{"compound": "Pt2Ag2Zn", "space_group": "No. 139", "method": "GGA-PBEsol", "energy of formation [eV/atom]": -0.24}